HSE06 on r²SCAN geometries run on amorphous multicomponent oxide with In, Ga and Zn cations in a mole ratio of 2:1:1, H atom (neighbours Zn at 1.70 Å (which has 4 O), In at 1.82 Å (5 O); nearest O at 2.62 and 2.65 Å) at an O vacancy holding one H (charge +1; as H on metal; the missing O was bonded to 1 In, 1 Ga and 2 Zn; nearest metals In at 1.9 Å, Zn at 2.0 Å, Zn at 2.1 Å, Ga at 2.2 Å and Ga at 3.6 Å) (remark: such values missed their lab check, which had only other elements; a learned potential made the glass) finished: C_Q (e²qQ/h) of ²H = 0.087 MHz, electric field gradient asymmetry parameter = 0.02
HSE06 on r²SCAN geometries run on amorphous multicomponent oxide with In, Ga and Zn cations in a mole ratio of 2:1:3, H atom (of a hydroxyl; nearest O at 0.970 and 1.98 Å; its O has Zn at 1.89 Å (which has 4 O), Zn at 2.04 Å (5 O), In at 2.30 Å (6 O)) at interstitial H (charge +1; as a hydroxyl; nearest metals Zn at 2.3 Å, Zn at 2.4 Å, Ga at 2.5 Å, In at 2.9 Å and In at 2.9 Å) (remark: such values missed their lab check, which had only other elements; a learned potential made the glass) finished: C_Q (e²qQ/h) of ²H = 0.284 MHz, electric field gradient asymmetry parameter = 0.04
DFT (r2SCAN) run on amorphous InGaZnO4 with a low mass density of 5.53 g cm⁻³, H atom (of a hydroxyl; nearest O at 0.968 and 2.88 Å; its O has Zn at 2.03 Å (which has 4 O), Zn at 2.05 Å (4 O), In at 2.47 Å (6 O)) at interstitial H (charge +1; as a hydroxyl; nearest metals Zn at 2.5 Å, Zn at 2.5 Å, In at 2.8 Å, Zn at 3.4 Å and In at 3.5 Å) (remark: such values missed their lab check, which had only other elements; a learned potential made the glass) finished: C_Q (e²qQ/h) of ²H = 0.303 MHz, electric field gradient asymmetry parameter = 0.02
LAK on r²SCAN geometries run on a-Ga2O3, H atom (neighbours Ga at 1.52 Å (which has 3 O); nearest O at 2.38 and 2.58 Å) at interstitial H (charge -1; as H on metal; nearest metals Ga at 1.5 Å, Ga at 2.9 Å, Ga at 2.9 Å, Ga at 3.0 Å and Ga at 3.0 Å) (remark: such values missed their lab check, which had only other elements; a learned potential made the glass; usually not the lowest form at this charge; includes a lasting rearrangement of the glass) finished: C_Q (e²qQ/h) of ²H = 0.085 MHz, electric field gradient asymmetry parameter = 0.02